| compound | space group | system | theory | bulk modulus [GPa] |
|---|---|---|---|---|
| InAlN2 | R-3m | biaxial ε∥ = -1%, (0001) plane | PBEsol | 229 |
| Mg8SnSi3 | Pm-3m | - | PBE | 51 |